DFT results

- Al2Rh4FeAg (P4/mmm, tetragonal): MACE-MPA-0 (machine-learned potential) elastic constant C44 97.15 GPa, isotropic Poisson ratio (VRH) 0.333, polycrystalline longitudinal sound velocity 5.517 km/s, shear sound speed (polycrystalline) 2.760 km/s, Debye characteristic temperature from elastic data 379.9 K
- Pd3V2 (I4/mmm, tetragonal): PET-MAD-S 1.6 (machine-learned potential) elastic constant C44 91.77 GPa, isotropic Poisson ratio (VRH) 0.309, polycrystalline longitudinal sound velocity 5.430 km/s, shear sound speed (polycrystalline) 2.857 km/s, Debye characteristic temperature from elastic data 393.2 K
- TiOF2 (P4/mmm, tetragonal): MACE-MPA-0 (machine-learned potential) elastic constant C44 48.92 GPa, isotropic Poisson ratio (VRH) 0.261, polycrystalline longitudinal sound velocity 8.951 km/s, shear sound speed (polycrystalline) 5.093 km/s, Debye characteristic temperature from elastic data 690.9 K
- Ni2AuIO6 (R3, rhombohedral), lattice parameters set to AgNi2IO6 values: PET-OMat-S (machine-learned potential) elastic constant C44 17.90 GPa, isotropic Poisson ratio (VRH) 0.378, polycrystalline longitudinal sound velocity 4.690 km/s, shear sound speed (polycrystalline) 2.077 km/s, Debye characteristic temperature from elastic data 305.2 K
- AgPdY2 (Fm-3m, cubic): r2SCAN elastic constant C44 29.29 GPa, isotropic Poisson ratio (VRH) 0.345, polycrystalline longitudinal sound velocity 4.128 km/s, shear sound speed (polycrystalline) 2.008 km/s, Debye characteristic temperature from elastic data 237.7 K
- NpSbS (P4/nmm, tetragonal): PET-OMat-S (machine-learned potential) elastic constant C44 43.10 GPa, isotropic Poisson ratio (VRH) 0.204, polycrystalline longitudinal sound velocity 3.717 km/s, shear sound speed (polycrystalline) 2.267 km/s, Debye characteristic temperature from elastic data 260.1 K
- GaRh4Mg3 (P4/mmm, tetragonal): r2SCAN elastic constant C44 84.29 GPa, isotropic Poisson ratio (VRH) 0.275, polycrystalline longitudinal sound velocity 5.538 km/s, shear sound speed (polycrystalline) 3.085 km/s, Debye characteristic temperature from elastic data 420.5 K
- VLuN2 (P63/mmc, hexagonal), lattice parameters set to LuNbN2 values: PET-OMAD-S (machine-learned potential) elastic constant C44 100.7 GPa, isotropic Poisson ratio (VRH) 0.179, polycrystalline longitudinal sound velocity 5.942 km/s, shear sound speed (polycrystalline) 3.714 km/s, Debye characteristic temperature from elastic data 543.0 K